Si2Cl6 adsorbed on Si-terminated TaSi2(10-12) precovered with 5.2 I per nm², lateral cell area: 1.53 nm²
functional: rev-vdW-DF2
maximum Cl–Si bond distance in the adsorbate: 2.06 Å
length of the Si–Si bond in the adsorbed state: 2.35 Å